Simulation summary

According to r2SCAN, Cu (space group Fm-3m) (in tension along [100], other stresses relaxed) (remark: past the first instability in r2SCAN) has a spacing of the Cu-Cu neighbours stretched most by the load at 35% strain in tension of 2.937 angstrom, a spacing of the Cu-Cu neighbours stretched most by the load at 37.5% strain in tension of 2.972 angstrom, a spacing of the Cu-Cu neighbours stretched most by the load at 40% strain in tension of 3.008 angstrom, a spacing of the Cu-Cu neighbours stretched most by the load at 42.5% strain in tension of 3.044 angstrom and a spacing of the Cu-Cu neighbours stretched most by the load at 45% strain in tension of 3.081 angstrom.